First-principles data

r2SCAN run on amorphous In-Zn-O with In:Zn = 1:1, O atom (bonded to 3 In; to 4 In without the defect; 3.57 Å from the defect) at interstitial H (charge +1; as a hydroxyl; nearest metals In at 2.6 Å, In at 2.6 Å, In at 2.7 Å, In at 2.8 Å and In at 2.8 Å) (remark: such values missed their lab check; a learned potential made the glass; includes a lasting rearrangement of the glass) finished: ¹⁷O C_Q = 5.01 MHz, asymmetry parameter η of the electric field gradient tensor = 0.71
HSE06 on r2SCAN geometries run on a-InGaZnO4 (cooling rate 3 K/ps), O atom (bonded to 1 In and 2 Ga; to 2 In and 1 Ga without the defect; 1.63 Å from the defect) at interstitial H (charge -1; as a hydroxyl; nearest metals Ga at 2.2 Å, In at 2.5 Å, Zn at 2.6 Å, Ga at 2.7 Å and Ga at 2.8 Å) (remark: such values missed their lab check; a learned potential made the glass; it may ionize in a larger cell; metals trap two of the electrons, and in HSE06 such forms are almost never as stable as charge +1; includes a lasting rearrangement of the glass) finished: ¹⁷O C_Q = -4.17 MHz
HSE06 on r2SCAN geometries run on amorphous 1:4:1 indium-gallium-zinc oxide, O atom (bonded to 3 Ga; 3.81 Å from the defect) at interstitial H (charge -1; as a hydroxyl; nearest metals Ga at 2.4 Å, Zn at 2.5 Å, Zn at 2.5 Å, Ga at 2.8 Å and In at 3.0 Å) (remark: such values missed their lab check; a learned potential made the glass; it may ionize in a larger cell; metals trap two of the electrons, and in HSE06 such forms are almost never as stable as charge +1) finished: ¹⁷O C_Q = 5.69 MHz
r2SCAN run on amorphous 4:2:3 indium-gallium-zinc oxide, O atom (bonded to 2 In and 2 Zn at 2.06 to 2.20 Å), no defects, quench #3 (remark: such values missed their lab check; a learned potential made the glass) finished: ¹⁷O C_Q = 2.25 MHz, asymmetry parameter η of the electric field gradient tensor = 0.80
HSE06 on r2SCAN geometries run on amorphous In-Ga-Zn oxide (In:Ga:Zn = 1:1:2), O atom (bonded to 3 In and 1 Zn; 2.49 Å from the defect) at an O vacancy holding one H (charge -1; as H on metal; the missing O was bonded to 1 Ga and 2 Zn; nearest metals Zn at 1.6 Å, Zn at 1.9 Å, Ga at 2.0 Å, Zn at 2.9 Å and Ga at 3.3 Å) (remark: such values missed their lab check; a learned potential made the glass; it may ionize in a larger cell; metals trap two of the electrons, and in HSE06 such forms are almost never as stable as charge +1) finished: ¹⁷O C_Q = 4.55 MHz
LAK on r2SCAN geometries run on amorphous Ga2O3, O atom (bonded to 3 Ga at 1.82 to 2.04 Å), defect-free, quenched sample 1 (remark: such values missed their lab check; a learned potential made the glass) finished: ¹⁷O C_Q = 4.55 MHz
HSE06 on r2SCAN geometries run on amorphous 2:1:2 indium-gallium-zinc oxide, O atom (bonded to 2 In and 1 Zn at 1.96 to 2.05 Å), no defects, quench #1 (remark: such values missed their lab check; a learned potential made the glass) finished: ¹⁷O C_Q = -4.32 MHz
LAK on r2SCAN geometries run on amorphous In-Ga-O with In:Ga = 1:2, O atom (neighbours Ga at 1.90 Å (which has 5 O), In at 2.04 Å (6 O), In at 2.07 Å (5 O); 3.62 Å from the defect) at an O vacancy (charge 0; the missing O was bonded to 1 In and 2 Ga; nearest metals Ga at 1.4 Å, Ga at 2.0 Å, In at 2.1 Å, Ga at 3.4 Å and Ga at 3.4 Å) (remark: such values missed their lab check; a learned potential made the glass) finished: ¹⁷O C_Q = 3.91 MHz, asymmetry parameter η of the electric field gradient tensor = 0.51
LAK on r2SCAN geometries run on amorphous In-Ga-Zn oxide (In:Ga:Zn = 2:1:1), O atom (bonded to 3 In and 1 Zn; 4.00 Å from the defect) at interstitial H (charge +1; as a hydroxyl; nearest metals Zn at 2.4 Å, Ga at 2.5 Å, In at 2.6 Å, In at 2.7 Å and In at 2.7 Å) (remark: such values missed their lab check; a learned potential made the glass) finished: ¹⁷O C_Q = 1.74 MHz
HSE06 on r2SCAN geometries run on amorphous In-Zn-O with In:Zn = 5:1, O atom (bonded to 4 In; 3.25 Å from the defect) at an O vacancy (charge 0; the missing O was bonded to 4 In; nearest metals In at 1.8 Å, In at 2.0 Å, In at 2.8 Å, In at 2.8 Å and In at 3.7 Å) (remark: such values missed their lab check; a learned potential made the glass; the structure isn't a minimum in HSE06; it may ionize in a larger cell; includes a lasting rearrangement of the glass) finished: ¹⁷O C_Q = 1.85 MHz
LAK on r2SCAN geometries run on amorphous 10:1:1 indium-gallium-zinc oxide, O atom (bonded to 4 In; 3.41 Å from the defect) at an O vacancy holding one H (charge -1; as H on metal; the missing O was bonded to 3 In; nearest metals In at 2.1 Å, In at 2.2 Å, In at 2.3 Å, In at 2.6 Å and In at 3.6 Å) (remark: such values missed their lab check; a learned potential made the glass; it may ionize in a larger cell; metals trap two of the electrons, and in HSE06 such forms are almost never as stable as charge +1) finished: ¹⁷O C_Q = 2.85 MHz
r2SCAN run on amorphous In-Ga-O with In:Ga = 3:1, O atom (of a hydroxyl; neighbours In at 2.15 Å (which has 6 O), In at 2.19 Å (5 O); H at 0.972 Å; 0.97 Å from the defect) at interstitial H (charge -1; as a hydroxyl; nearest metals In at 2.6 Å, In at 2.6 Å, In at 3.2 Å, Ga at 3.2 Å and In at 3.3 Å) (remark: such values missed their lab check; a learned potential made the glass; it may ionize in a larger cell; metals trap two of the electrons, and in HSE06 such forms are almost never as stable as charge +1) finished: ¹⁷O C_Q = -6.83 MHz, asymmetry parameter η of the electric field gradient tensor = 0.47
LAK on r2SCAN geometries run on amorphous 1:3:2 indium-gallium-zinc oxide, O atom (bonded to 3 Ga at 1.86 to 2.04 Å), no defects, quench #7 (remark: such values missed their lab check; a learned potential made the glass) finished: ¹⁷O C_Q = 5.90 MHz
LAK on r2SCAN geometries run on amorphous 2:3:1 indium-gallium-zinc oxide, O atom (bonded to 3 Ga; 2.97 Å from the defect) at interstitial H (charge -1; as a hydroxyl; nearest metals Ga at 2.5 Å, In at 2.5 Å, Ga at 2.6 Å, Ga at 3.0 Å and Ga at 3.0 Å) (remark: such values missed their lab check; a learned potential made the glass; it may ionize in a larger cell; metals trap two of the electrons, and in HSE06 such forms are almost never as stable as charge +1) finished: ¹⁷O C_Q = 5.67 MHz
LAK on r2SCAN geometries run on amorphous 3:1:1 indium-gallium-zinc oxide, O atom (bonded to 2 In, 1 Ga and 1 Zn; 3.28 Å from the defect) at interstitial H (charge +1; as a hydroxyl; nearest metals In at 2.6 Å, In at 2.7 Å, In at 2.8 Å, Ga at 2.8 Å and In at 3.0 Å) (remark: such values missed their lab check; a learned potential made the glass) finished: ¹⁷O C_Q = 1.81 MHz
HSE06 on r2SCAN geometries run on amorphous In-Zn-O with In:Zn = 1:3, O atom (bonded to 1 In and 3 Zn; 2.80 Å from the defect) at interstitial H (charge -1; as H on metal; nearest metals Zn at 1.7 Å, Zn at 1.7 Å, Zn at 2.6 Å, In at 3.0 Å and Zn at 3.1 Å) (remark: such values missed their lab check; a learned potential made the glass; usually not the lowest form at this charge; includes a lasting rearrangement of the glass) finished: ¹⁷O C_Q = 2.81 MHz
HSE06 on r2SCAN geometries run on amorphous Ga-Zn-O with Ga:Zn = 1:2, O atom (bonded to 1 Ga and 2 Zn; 3.60 Å from the defect) at interstitial H (charge -1; as a hydroxyl; nearest metals Zn at 2.3 Å, Zn at 2.4 Å, Ga at 2.6 Å, Ga at 2.6 Å and Ga at 2.9 Å) (remark: such values missed their lab check; a learned potential made the glass; metals trap two of the electrons, and in HSE06 such forms are almost never as stable as charge +1; the sign means little, as η is near 1) finished: ¹⁷O C_Q = 5.12 MHz
r2SCAN run on amorphous In-Ga-Zn oxide (In:Ga:Zn = 3:1:2), O atom (bonded to 3 In and 1 Zn at 1.98 to 2.59 Å), defect-free, quenched sample 2 (remark: such values missed their lab check; a learned potential made the glass) finished: ¹⁷O C_Q = 1.70 MHz, asymmetry parameter η of the electric field gradient tensor = 0.63
HSE06 on r2SCAN geometries run on amorphous 2:2:1 indium-gallium-zinc oxide, O atom (bonded to 1 In and 2 Ga at 1.81 to 2.09 Å), no defects, quench #5 (remark: such values missed their lab check; a learned potential made the glass) finished: ¹⁷O C_Q = 3.92 MHz
LAK on r2SCAN geometries run on amorphous 1:1:4 indium-gallium-zinc oxide, O atom (bonded to 2 In and 2 Zn; 2.64 Å from the defect) at interstitial H (charge +1; as a hydroxyl; nearest metals Zn at 2.5 Å, In at 2.6 Å, Ga at 2.7 Å, In at 2.8 Å and Zn at 2.9 Å) (remark: such values missed their lab check; a learned potential made the glass) finished: ¹⁷O C_Q = 3.56 MHz
r2SCAN run on amorphous 3:2:1 indium-gallium-zinc oxide, O atom (bonded to 1 In and 2 Ga; 3.56 Å from the defect) at an O vacancy holding one H (charge -1; as H on metal; the missing O was bonded to 2 In and 1 Zn; nearest metals In at 2.0 Å, Zn at 2.3 Å, In at 2.5 Å, Ga at 2.8 Å and Ga at 3.4 Å) (remark: such values missed their lab check; a learned potential made the glass; it may ionize in a larger cell; metals trap two of the electrons, and in HSE06 such forms are almost never as stable as charge +1) finished: ¹⁷O C_Q = 5.53 MHz, asymmetry parameter η of the electric field gradient tensor = 0.17
r2SCAN with semicore states run on amorphous 5:1:3 indium-gallium-zinc oxide, O atom (bonded to 2 In and 1 Ga at 1.90 to 2.14 Å), no defects, quench #3 (remark: such values missed their lab check; a learned potential made the glass) finished: ¹⁷O C_Q = -3.90 MHz
HSE06 on r2SCAN geometries run on a-In2O3, O atom (bonded to 4 In; 3.80 Å from the defect) (the lower in coupling of 2 such) at interstitial H (charge -1; as a hydroxyl; nearest metals In at 2.9 Å, In at 2.9 Å, In at 2.9 Å, In at 3.0 Å and In at 3.0 Å) (remark: such values missed their lab check; a learned potential made the glass; it may ionize in a larger cell; metals trap two of the electrons, and in HSE06 such forms are almost never as stable as charge +1; includes a lasting rearrangement of the glass) finished: ¹⁷O C_Q = -2.35 MHz
HSE06 on r2SCAN geometries run on amorphous 2:1:3 indium-gallium-zinc oxide, O atom (bonded to 1 In and 3 Zn; 3.36 Å from the defect) at an O vacancy (charge +2; the missing O was bonded to 1 In and 2 Zn; nearest metals Zn at 2.2 Å, Zn at 2.3 Å, In at 2.4 Å, Zn at 3.1 Å and In at 3.1 Å) (remark: such values missed their lab check; a learned potential made the glass) finished: ¹⁷O C_Q = -1.90 MHz
r2SCAN run on amorphous 5:1:6 indium-gallium-zinc oxide, O atom (bonded to 2 In and 2 Zn; 3.17 Å from the defect) at an O vacancy holding one H (charge +1; as H on metal; the missing O was bonded to 2 In and 2 Zn; nearest metals Zn at 2.2 Å, In at 2.2 Å, Zn at 2.6 Å, Zn at 2.6 Å and In at 2.7 Å) (remark: such values missed their lab check; a learned potential made the glass) finished: ¹⁷O C_Q = 3.22 MHz, asymmetry parameter η of the electric field gradient tensor = 0.60
r2SCAN run on amorphous In-Ga oxide (In:Ga = 1:1), O atom (bonded to 3 In and 1 Ga; 3.06 Å from the defect) at an O vacancy (charge +2; the missing O was bonded to 1 In and 3 Ga; nearest metals In at 2.0 Å, Ga at 2.3 Å, Ga at 2.5 Å, Ga at 2.6 Å and Ga at 2.9 Å) (remark: such values missed their lab check; a learned potential made the glass) finished: ¹⁷O C_Q = 2.83 MHz, asymmetry parameter η of the electric field gradient tensor = 0.69
LAK on r2SCAN geometries run on amorphous 1:3:6 indium-gallium-zinc oxide, O atom (bonded to 1 In, 1 Ga and 1 Zn; 3.36 Å from the defect) at an O vacancy holding one H (charge -1; as H on metal; the missing O was bonded to 1 In, 2 Ga and 1 Zn; nearest metals Ga at 1.7 Å, Ga at 1.7 Å, Zn at 1.9 Å, In at 2.6 Å and Ga at 3.2 Å) (remark: such values missed their lab check; a learned potential made the glass; metals trap two of the electrons, and in HSE06 such forms are almost never as stable as charge +1) finished: ¹⁷O C_Q = 4.95 MHz
HSE06 on r2SCAN geometries run on amorphous Ga-Zn oxide (Ga:Zn = 2:1), O atom (bonded to 2 Ga and 2 Zn; 2.63 Å from the defect) at an O vacancy (charge 0; the missing O was bonded to 3 Ga; nearest metals Ga at 1.6 Å, Ga at 1.7 Å, Ga at 2.4 Å, Ga at 2.8 Å and Zn at 3.1 Å) (remark: such values missed their lab check; a learned potential made the glass; includes a lasting rearrangement of the glass) finished: ¹⁷O C_Q = 3.42 MHz